At the GGA-PBEsol level, CaPdO3 (Cmcm) shows an elastic Debye temperature of 542.3 K.
At the DFT-LDA level, GaAgSr₂ (Fm-3m) shows a volume of 27 Å³/atom.
At the optPBE-vdW level, Ca2Ag (I4/mcm) shows a volume of 31 Å³/atom.
At the r2SCAN meta-GGA level, Cs2Na2Mg4SbAs3 (I4mm) (-3.6% biaxial strain in the (001) plane, other dimensions held) shows a mean distance to the nearest neighbour of 2.914 Å, a shortest distance from Mg to its first shell of neighbours of 2.633 Å and a longest distance from Mg to its first shell of neighbours of 3.291 Å.
According to GGA-PBEsol, MgCN₂ (R-3m) (+1.5% biaxial strain in the (0001) plane) has an energy relative to the unstrained cell of 2.304 meV/atom and a mean in-plane stress, positive in tension of 2.440 GPa.
According to optB88-vdW, Ga₂CuPd (P4/mmm) (on the lattice of PdCuAl2) has a density of states within about 0.2 eV of the Fermi level of 0.238 states/eV per atom.
According to SevenNet-l3i5 (machine-learned potential), Mg₃HgS₃Te (R3m) has an energy of formation of -1.0 eV/atom.
According to HSE06 hybrid DFT, Ru₂YGeSi (I4mm) has a lowest optical phonon at the zone centre (negative if imaginary) of 129.7 cm⁻¹.
At the TM level, SnCdCu₂S₂Te₂ (Fmm2) shows a density of states within about 0.2 eV of the Fermi level of 0.054 states/eV per atom.
At the r2SCAN meta-GGA level, Al₃Ru₄Ge (Pmmm) shows a lattice constant a of 2.993 Å, a lattice constant b of 4.214 Å, a lattice constant c of 8.426 Å, a density of 8.716 g/cm³ and a mean distance to the nearest neighbour of 2.552 Å.
According to MACE-MPA-0 (machine-learned potential), TiSi2O6 (P-31m) has a volume of 9 Å³/atom.
According to AK13, SrBa₄O₅ (I4/m) has a calculated smallest direct gap of 3.666 eV.
At the r2SCAN meta-GGA level, V4RhAu3 (I4/mmm) (on the lattice of Ta4RhAu3) shows a net moment of 1.0 μB/atom.
According to HSE06 hybrid DFT, GaVF₆ (R-3) (+2.25% biaxial strain in the (0001) plane) has a largest spin moment on one atom of 1.668 μB.
At the GGA-PBEsol level, Zn₂Al₄Ca₃ (P-62m) (remark: without LO-TO splitting) shows a top optical phonon of 308 cm-1.
At the r2SCAN meta-GGA level, TiAg₂MgSe₄ (I-4) shows an elastic Debye temperature of 170.8 K.
At the MACE-MPA-0 (machine-learned potential) level, Y3O4I (P4/mmm) shows an elastic constant C11 of 182.7 GPa, an elastic constant C12 of 59.32 GPa, an elastic constant C13 of 23.42 GPa, an elastic constant C33 of 83.50 GPa and an elastic constant C44 of -4.62 GPa.
At the r2SCAN-L level, L12 AlPt₃ shows a density of states within about 0.2 eV of the Fermi level of 0.723 states/eV per atom and a mean Fermi velocity of 3.823 10⁵ m/s.
According to r2SCAN+D3(BJ), Sr3CaTa2O9 (P-3m1) has a mean electron mass of 0.64 m_e.
At the PBEsol+D3 level, Ga₅Al₃P₃As₄Sb (Pm) (remark: doubtful: it includes the strain energy of another functional's geometry) shows an energy of mixing from Ga8P3As4Sb and Al8P3As4Sb in the Pm structure of 8.366 meV/atom.
According to HSEsol, MnCeSi (P4/nmm) has a density of states within about 0.4 eV of the Fermi level of 0.711 states/eV per atom.
According to MACE-MPA-0 (machine-learned potential), CaMnSe₂ (R-3m) (remark: not the ground state; without LO-TO splitting) has a top optical phonon of 207 cm-1.
At the PET-OMat-S (machine-learned potential) level, orthorhombic CdP₂ (-2.4% biaxial strain in the (001) plane) shows an energy relative to the unstrained cell of 8.261 meV/atom and a mean in-plane stress, positive in tension of -2.360 GPa.
At the GGA-PBEsol level, Al₄NSb₃ (I-42m) (+4.5% uniaxial strain along [110], other dimensions held) (remark: without LO-TO splitting) shows a top optical phonon of 529 cm-1.
At the PET-OMAD-S (machine-learned potential) level, Sn₄STe₃ (R-3m) (+1% uniaxial strain along [11-20]) (remark: without LO-TO splitting) shows a top optical phonon of 179 cm-1.
According to HSE06 hybrid DFT, Ti₅Sc (P-62m) (on the lattice of ScHf5) has a density of states within about 0.2 eV of the Fermi level of 0.827 states/eV per atom.
According to SevenNet-l3i5 (machine-learned potential), Ge₅S₃Te₂ (C2/m) has a bulk modulus of 46 GPa.
At the PBEsol+SOC level, Ti2AuAg3 (P4mm) shows a density of states within about 0.2 eV of the Fermi level of 0.612 states/eV per atom, a largest spin moment on one atom of 0.400 μB and a largest orbital moment on one atom, in size of 0.030 μB.
At the GGA-PBEsol level, TaLu₃N₄ (Cmmm) (remark: without LO-TO splitting) shows a top optical phonon of 609 cm-1.
According to rev-vdW-DF2, W₃Ta₂Mo (P-3m1) has a density of states within about 0.2 eV of the Fermi level of 0.448 states/eV per atom.
According to GGA-PBEsol, PdY (Cmcm) (on the lattice of YNi) has a lowest optical phonon at the zone centre (negative if imaginary) of 97.42 cm⁻¹.
According to WC, face-centered cubic Au (-3% uniaxial strain along [001]) has a resistivity times mean free path, ρλ (in the basal plane) of 8.309 10⁻¹⁶ Ω m² and a resistivity times mean free path, ρλ (along c) of 8.594 10⁻¹⁶ Ω m².